DFT results

When Al4 Co3 Fe3 Si2 (space group Imm2) is calculated with DFT-PBEsol, the density is 6.49 g/cm³, the energy above competing phases is 7 meV/atom and the states at Fermi level is 0.18 per eV per atom.

We ran DFT-HSE06 on Au1 K1 Te1 (space group P63/mmc) and found that its density is 6.30 g/cm³ and its energy above competing phases is -40 meV/atom.

When Cr1 Ni2 O8 W1 (space group P1) is calculated with DFT-r2SCAN, the density is 6.67 g/cm³ and the cohesive energy is 5.36 eV/atom.

We ran DFT-r2SCAN on Sc3Pt4Zn (space group P4/mmm) and found that its density is 12.14 g/cm³, its energy above competing phases is 27 meV/atom, its cohesive energy is 5.69 eV/atom and its states at Fermi level is 0.40 per eV per atom.